Calculated properties

According to r2SCAN molecular dynamics, the recoil ejection of H from the surface of Si(100)-(2×1), with one NH2 and one H on each dimer, and every NH2 on the same side of the row (kick along the outward normal to the H atom, which has 1 H-N bond to the surface and is outermost, 1.18 nm² cell at 0 K, one trajectory after a recoil of 5.447 eV) has a kinetic energy of the H along the normal (at 1.76 fs) of 3.74 eV, a kinetic energy of the H along the normal (at 4.1 fs) of 1.35 eV, a kinetic energy of the H along the normal (at 8.45 fs) of 0.35 eV, a kinetic energy of the H along the normal (at 14.72 fs) of 0.33 eV and a kinetic energy of the H along the normal (at 21.06 fs) of 0.32 eV.